First-principles data

r²SCAN run on Ni2Au2In in C2/c, Pb_In, substitution level 1/6 finished: density of states within about 0.4 eV of the Fermi level = 0.627 states/eV per atom